Computed values

Mg6La2Ge3 (10-10) in P-62m, hexagonal, 7.1 Å thick film
functional: DFT-r2SCAN
E_vac − EF: 3.68 eV

Ir2CuZn (110) in P4mm, tetragonal, 5.7 Å thick film
functional: DFT-PBEsol
E_vac − EF: 5.11 eV

Zr2TiTe6, neutral Zr-on-Te antisite (next to 2 Ti and 1 Zr) in a sheet, 27-atom cell
functional: r2SCAN+SOC
remark: doubtful
E_vac − EF: 4.79 eV

Ti4Ru5Al in P4/mmm, (101) surface, 6.0 Å film
functional: DFT-PBEsol
E_vac − EF: 3.71 eV

BaIn4Bi2 (001) in P4_2/mnm, tetragonal, 8.0 Å thick film
functional: v2-sregTM
E_vac − EF: 3.52 eV

Au2Zn3 in P-3m1, (11-20) surface, 8.6 Å film
functional: r2SCAN+D3(BJ)
E_vac − EF: 4.60 eV

Ta2Ge (101) in I4/mcm, tetragonal, 8.0 Å thick film
functional: HISS
E_vac − EF: 4.00 eV

CrRh4, (110) film, about 13 Å thick ({210} on the underlying cubic axes)
functional: DFT-r2SCAN
remark: doubtful
E_vac − EF: 4.45 eV

Sb6STe8, neutral Sb-site vacancy (V_Sb) (site 3 of 3) in a sheet, simulation box of 30 atoms
functional: DFT-HSE06
remark: doubtful
E_vac − EF: 5.55 eV

La2Sb (101) in P4/nmm, tetragonal, 8.2 Å thick film
functional: v2-sregTM
E_vac − EF: 2.50 eV

VMoMnFeAl (11-20) in R3m, rhombohedral, 8.1 Å thick film
functional: DFT-PBEsol
E_vac − EF: 4.84 eV

CaPtGe (100) in Imm2, orthorhombic, 8.6 Å thick film
functional: r2SCAN+rVV10
E_vac − EF: 3.67 eV